DFT results

compound	symmetry	case	functional	remark	result	measured
TiAgAl	I4mm	-	PBEsol	-	θD from elastic constants 413.6 K	-
hcp Zn	P63/mmc	+1.2% biaxial strain in the (0001) plane	r2SCAN	-	average Fermi velocity 13.91 10⁵ m/s; direction-averaged Drude plasma frequency 9.093 eV; ab-plane unscreened plasma frequency 7.850 eV; ωp ∥ c 11.17 eV; ρ × λ (directional average) 9.500 10⁻¹⁶ Ω m²; resistivity–mean free path product in the basal plane 11.83 10⁻¹⁶ Ω m²	unstrained Zn (P63/mmc): plasma energy 10 eV
antifluorite sodium sulphide	Fm-3m	(001) in-plane biaxial strain of -1%	GLLB-SC	-	calculated band gap 5.74 eV	-
rubidium azide	P4/mmm	-	SCAN	-	calculated direct gap Eg,dir 4.261 eV	-
CdAlGaS4	I-4	-	HSEsol	doubtful: it includes the strain energy of another functional's geometry	mixing enthalpy with respect to I-4 CdGa2S4 and I-4 CdAl2S4 0.339 meV/atom	-
HfZr2N3	P-3m1	-	r2SCAN	-	electronic DOS in a window of about ±0.2 eV centered on the Fermi energy 0.303 states/eV per atom; VRH shear modulus G 161.5 GPa; aggregate Young's modulus Y (VRH) 403.4 GPa; C11 474.9 GPa; C12 150.0 GPa; C13 179.9 GPa	-
Pt2Al3	P-3m1	+1% strain along [0001], no Poisson relaxation	MEAM (force field)	-	strain energy per atom 1.466 meV/atom; uniaxial stress (tension positive) 2.822 GPa	-
hexagonal close-packed lutetium	-	-	PBEsol	without LO-TO splitting	top zone-centre optical mode 127 cm⁻¹	-
GaBP2	R3m	-	PBEsol	-	electron effective mass m* 0.31 m0	-
SnHfO4	Cmmm	-	r2SCAN	-	electron effective mass m* 0.36 m0	-
Cu2RhAg	P3m1	lattice fixed to that of Ru2RhAg	r2SCAN	-	electronic DOS in a window of about ±0.2 eV centered on the Fermi energy 0.725 states/eV per atom; average Fermi velocity 4.248 10⁵ m/s; direction-averaged Drude plasma frequency 6.460 eV; ab-plane unscreened plasma frequency 7.035 eV; ωp ∥ c 5.118 eV; ρ × λ (directional average) 8.233 10⁻¹⁶ Ω m²	-
CaCu5	P6/mmm	-	LDA	without LO-TO splitting	top zone-centre optical mode 282 cm⁻¹	-